Simulation summary

According to PBEsol on HSE06 bands, free carriers (electrons) in phenacite-type germanium nitride has a multivalley density of states effective mass (300 K) of 0.27 m_0, an effective DOS N_eff (T = 300 K) of 0.35 ×10¹⁹ per cm³, a model-predicted Seebeck coefficient α at a doping level of 1e18 cm⁻³ and T = 300 K of -280 μV K⁻¹, a modeled maximum power factor at 300 K of 7.0 μW/(cm K²), a clamped-ion dielectric permittivity ε(∞) of 4.50 and a static dielectric constant of 9.2.
At the r2SCAN+U level, Ba2Fe3O8 [P-1] (at 300 K) shows a phonon thermal conductivity of 3.3 W m⁻¹ K⁻¹, a phonon thermal conductivity of the isotopically pure crystal of 3.3 W m⁻¹ K⁻¹, a lattice thermal conductivity of a polycrystal with 100 nm grains of 2.5 W m⁻¹ K⁻¹, a thermal diffusivity due to phonons of 1.4 mm²/s, a constant-volume volumetric heat capacity ρc_v of 2.33 MJ/(m³ K) and a heat-capacity-weighted phonon–phonon linewidth in per cent of frequency of 3.1.